Calculated properties

When 2H-SiC in P63mc, no. 186 (under biaxial strain of +0.75% in the (11-20) plane) is calculated with DD-r2SCANH, the theoretical minimum direct band gap is 5.384 eV. Measurements on unstrained SiC (cubic, F-43m) find a smallest direct gap of 6.0 eV (300 K).
When TlBiF4 in P4/mmm, no. 123 is calculated with SCAN, the theoretical minimum direct band gap is 4.138 eV.
We ran DFT-HSE06 on half-Heusler TiIrAs and found that its theoretical minimum direct band gap is 1.563 eV.
When Sr4As2ClBr in P2/m, no. 10 (under biaxial strain of +2% in the (100) plane) is calculated with EV93, the theoretical minimum direct band gap is 1.877 eV.
When LiScNiGe in F-43m, no. 216 is calculated with DFT-HSE06, the theoretical minimum direct band gap is 1.315 eV and the hole conductivity effective mass (directional harmonic mean) is 0.293 mₑ.
When NaYOsH6 in F-43m, no. 216 (under 8 GPa) is calculated with DFT-PBEsol, the theoretical minimum direct band gap is 2.909 eV.
When Sn2O3 in C2/m is calculated with M08-HX, the theoretical minimum direct band gap is 5.403 eV.
We ran DD-r2SCANH on KTlGe2Br6 in R3, no. 146 and found that its theoretical minimum direct band gap is 4.731 eV.
When Th2NSbO in P3m1, no. 156 (constrained to the Th2NAsO lattice) is calculated with LAK, the theoretical minimum direct band gap is 0.764 eV.
When zinc-blende MgSe (under 1 GPa) is calculated with DFT-HSE06, the theoretical minimum direct band gap is 3.746 eV. Measurements on MgSe (zincblende, F-43m) at ambient pressure find a band gap of 4.0 eV.
When Au2CdSiS4 in Pmn21, no. 31 is calculated with DFT-HSE06, the theoretical minimum direct band gap is 2.691 eV.
We ran evGW0@r2SCAN on MgTiRhAl in F-43m, no. 216 and found that its theoretical minimum direct band gap is 1.647 eV.
When Ba2LuVO6 in Fm-3m, no. 225 is calculated with DFT-PBEsol, the theoretical minimum direct band gap is 1.540 eV.
When Cs4TlCl5 in I4, no. 79 (+1.2% [100] uniaxial strain) is calculated with r2SCAN+SOC, the theoretical minimum direct band gap is 4.266 eV.
We ran DFT (LDA) on K2Li2PtO4 in C2/m, no. 12 (+0.5% [001] uniaxial strain) and found that its theoretical minimum direct band gap is 1.389 eV.
We ran MS1 on Ga4PAs2Sb in Pmm2, no. 25 and found that its theoretical minimum direct band gap is 0.406 eV.
We ran DFT-r2SCAN on YScInN3 in P3m1, no. 156 (under biaxial strain of -2.25% in the (10-10) plane) and found that its theoretical minimum direct band gap is 2.321 eV.
When Ga2AlAs3 in I-4m2, no. 119 (under biaxial strain of -1% in the (001) plane) is calculated with PBEsol+D3(BJ), the theoretical minimum direct band gap is 1.038 eV.
We ran DFT-HSE06 on YSc3Ga2N6 in P2/m and found that its theoretical minimum direct band gap is 1.617 eV.
We ran DFT-PBEsol on CsMgAuS2 in Cmme, no. 67 and found that its theoretical minimum direct band gap is 1.974 eV.
When LiSrP in R-3m, no. 166 is calculated with GW (G0W0@r2SCAN), the theoretical minimum direct band gap is 2.291 eV.
We ran DFT-HSE06 on In4GaNAs4 in I-4 and found that its theoretical minimum direct band gap is 0.338 eV and its hole conductivity effective mass (directional harmonic mean) is 0.065 mₑ.
We ran DFT-HSE06 on SrPbHf2O6 in Imm2, no. 44 and found that its theoretical minimum direct band gap is 4.822 eV.
We ran DFT-HSE06 on SiS2 in C2221, no. 20 and found that its theoretical minimum direct band gap is 3.826 eV.
We ran DFT-HSE06 on Na3GaP2O8 in C2/m, no. 12 (constrained to the Na3InP2O8 lattice) and found that its theoretical minimum direct band gap is 5.811 eV.
We ran DFT-HSE06 on K2Pt3Te4 in Fmmm, no. 69 and found that its theoretical minimum direct band gap is 1.607 eV.
When Ca2SnSe2S in Imm2, no. 44 is calculated with TPSSh, the theoretical minimum direct band gap is 1.852 eV.
When CsKAg2O4 in C2 is calculated with DFT-HSE06, the theoretical minimum direct band gap is 3.143 eV.
When AgZnInSe3 in Cm (on the lattice of AgCdInSe3) is calculated with DFT-HSE06, the theoretical minimum direct band gap is 0.812 eV.
When Ca2MgSe3 in P-3m1, no. 164 (constrained to the Ca2MgS3 lattice) is calculated with M08-HX, the theoretical minimum direct band gap is 6.193 eV.
When Ba3ZrSn2O9 in P-3m1 is calculated with DFT-HSE06, the theoretical minimum direct band gap is 4.748 eV.
When LaScS3 in Cmcm, no. 63 is calculated with revTPSS, the theoretical minimum direct band gap is 1.040 eV.